compound & case & method & remark & result \\
\hline
second transition state in the aqueous cleavage of the Ga-O bond of Ga(OH)2(H2O)-OSn(OH)3 (a cluster model of an oxide of In, Ga, Zn or Sn, such as IGZO or ITO) by HF & 3 further explicit waters, etchant at 1 mol/L, a path on which the metal first binds the new group; at this point: Ga-O breaks & ωB97M-V/SMD//B3LYP-D4 & - & Ga-O WBO (bond to leaving group) 0.12; central Ga atomic charge (IAO) 1.41 e; q_IAO(leaving O) -0.88 e \\
InGaZnO4 (amorphous) & Ga atom (bonded to 4 O; 3.71 Å from the defect) at an O vacancy holding two H (charge +2; as one H on metal and a hydroxyl; the missing O was bonded to 2 Ga and 1 Zn; nearest metals Ga at 1.8 Å, Ga at 1.9 Å, Zn at 2.5 Å, Zn at 3.9 Å and Ga at 3.9 Å) & DFT-r2SCAN & such values missed their lab check; a learned potential made the glass; the sign means little, as η is near 1 & ⁷¹Ga C_Q 12.7 MHz; electric-field-gradient (EFG) asymmetry η 0.90 \\
the reactant complex of the gas-phase ligand exchange WF6 + SiH3N(CH3)2 → W(N(CH3)2)F5 + SiH3F & singlet & ωB97X-D3(BJ) & - & length of the W–F bond that is cleaved in the reaction 1.90 angstrom; W-F Mayer bond order (bond broken by the reaction) 0.89; length of the Si–N bond that is cleaved in the reaction 1.82 angstrom; Si-N Mayer bond order (bond broken by the reaction) 0.84; r_W–N (bond formed during the reaction) 2.35 angstrom; W–N Mayer BO (bond made in the reaction) 0.48 \\
Pt(001)/P4mm-BaTiO3(001)/Pt(001) junction in short circuit & 17 cation planes thick, ending in BaO, fcc Pt strained to fit the film, abrupt single-domain model & RPBE on r²SCAN+rVV10 geometries & the same calculation in r2SCAN+rVV10 missed its lab check; includes any change in the interface's bonding & ferroelectric modulation of the electron barrier height (polarisation away from minus towards the electrode) -0.40 eV \\